Calculated properties

[transition-state theory on RPBE-D3(0) on r²SCAN+rVV10 geometries] one CO molecule interacting with a free-standing graphene sheet with a naphthalene-shaped ten-atom vacancy whose 8 edge atoms are each bonded to one H atom (remark: not checked against measurements; rough, by a factor of ten or more; no tunnelling): common logarithm of the passage rate in s⁻¹ through one opening from gas at 1 bar and 25 °C = 6.0, common logarithm of the passage rate in s⁻¹ through one opening from gas at 1 bar and 400 °C = 6.1
[transition-state theory on rev-vdW-DF2 on r²SCAN+rVV10 geometries] one Ar atom on free-standing monolayer h-BN with a four-atom hole (one N and its three neighbours) whose 6 rim atoms are replaced by O (remark: not checked against measurements; rough, by a factor of ten or more; no tunnelling): common logarithm of the passage rate in s⁻¹ through one opening from gas at 1 bar and 25 °C = -17.4, common logarithm of the passage rate in s⁻¹ through one opening from gas at 1 bar and 400 °C = -4.4
[transition-state theory on rev-vdW-DF2 on r²SCAN+rVV10 geometries] one He atom on free-standing monolayer 1H-MoS2 with two neighbouring S vacancies in the upper face (remark: not checked against measurements; rough, by a factor of ten or more; no tunnelling): common logarithm of the passage rate in s⁻¹ through one opening from gas at 1 bar and 25 °C = -79.8, common logarithm of the passage rate in s⁻¹ through one opening from gas at 1 bar and 400 °C = -31.7
[transition-state theory on HSE06-D3(BJ) on r²SCAN+rVV10 geometries] one molecule of CO on a pristine free-standing double layer of hexagonal SiO2 (remark: not checked against measurements; rough, by a factor of ten or more; no tunnelling): common logarithm of the passage rate in s⁻¹ through one opening from gas at 1 bar and 25 °C = -9.7, common logarithm of the passage rate in s⁻¹ through one opening from gas at 1 bar and 400 °C = -1.6
[transition-state theory on r²SCAN+rVV10] one Si atom on free-standing graphene with a single C vacancy (remark: not checked against measurements; only between two bound sites, not for getting free; rough, by a factor of ten or more; no tunnelling): log₁₀(k/s⁻¹) for through-sheet barrier crossing from the landing site at 25 °C = 0.4, log10 of the prefactor for crossing the barrier through the sheet in s⁻¹ (from where it lands, 25 °C) = 12.6, log₁₀(k/s⁻¹) for through-sheet barrier crossing from the landing site at 400 °C = 7.3, log10 of the prefactor for crossing the barrier through the sheet in s⁻¹ (from where it lands, 400 °C) = 12.7
[transition-state theory on HSE06-D3(BJ) on r²SCAN+rVV10 geometries] one CH4 molecule on free-standing monolayer h-BN with a ten-atom hole (two fused rings) whose 8 rim atoms each carry one H, the relaxed defect's two sides differ, and one is called the upper (remark: not checked against measurements; rough, by a factor of ten or more; no tunnelling): common logarithm of the passage rate in s⁻¹ through one opening from gas at 1 bar and 25 °C = -2.8, common logarithm of the passage rate in s⁻¹ through one opening from gas at 1 bar and 400 °C = 2.4
[transition-state theory on HSE06-D3(BJ) on r²SCAN+rVV10 geometries] isolated Br atom on suspended monolayer h-BN with one N monovacancy, the relaxed defect's two sides differ, and one is called the upper (remark: not checked against measurements; the atom probably desorbs more easily than it passes; assumes that the spin changes freely; rough, by a factor of ten or more; no tunnelling): log10 of the rate of crossing the barrier through the sheet in s⁻¹ (from where it lands from above, 25 °C) = -99.6, log10 of the rate of crossing the barrier through the sheet in s⁻¹ (from where it lands from above, 400 °C) = -37.7
[transition-state theory on HSE06-D3(BJ) on r²SCAN+rVV10 geometries] system of one Ne atom and a single unsupported 1H-MoS2 sheet without defects (remark: not checked against measurements; rough, by a factor of ten or more; no tunnelling): common logarithm of the passage rate in s⁻¹ through one opening from gas at 1 bar and 25 °C = -138.6, common logarithm of the passage rate in s⁻¹ through one opening from gas at 1 bar and 400 °C = -58.1
[transition-state theory on HSE06-D3(BJ) on r²SCAN+rVV10 geometries] one Ar atom on free-standing monolayer 1H-MoS2 with one Mo vacancy (remark: not checked against measurements; a lower site may be missing; rough, by a factor of ten or more; no tunnelling): common logarithm of the passage rate in s⁻¹ through one opening from gas at 1 bar and 25 °C = -57.2, common logarithm of the passage rate in s⁻¹ through one opening from gas at 1 bar and 400 °C = -21.9
[transition-state theory on HSE06-D3(BJ) on r²SCAN+rVV10 geometries] isolated Se atom on suspended monolayer h-BN with one B monovacancy (remark: not checked against measurements; only between two bound sites, not for getting free; leaving the opening costs more; rough, by a factor of ten or more; no tunnelling): log₁₀(k/s⁻¹) for through-sheet barrier crossing from the landing site at 25 °C = -44.7, log₁₀(k/s⁻¹) for through-sheet barrier crossing from the landing site at 400 °C = -12.7
[transition-state theory on r²SCAN+rVV10] one Cl atom on free-standing graphene with a six-atom hole (one ring) whose 6 rim atoms each carry one H (remark: not checked against measurements; rough, by a factor of ten or more; no tunnelling): log₁₀(k/s⁻¹) for through-sheet barrier crossing from the landing site at 25 °C = -16.4, log10 of the prefactor for crossing the barrier through the sheet in s⁻¹ (from where it lands, 25 °C) = 11.7, log₁₀(k/s⁻¹) for through-sheet barrier crossing from the landing site at 400 °C = -0.7, log10 of the prefactor for crossing the barrier through the sheet in s⁻¹ (from where it lands, 400 °C) = 11.7
[transition-state theory on rev-vdW-DF2 on r²SCAN+rVV10 geometries] individual Kr atom on an unsupported graphene layer without defects (remark: not checked against measurements; bonds of the sheet break open; rough, by a factor of ten or more; no tunnelling): common logarithm of the passage rate in s⁻¹ through one opening from gas at 1 bar and 25 °C = -308.5, common logarithm of the passage rate in s⁻¹ through one opening from gas at 1 bar and 400 °C = -133.6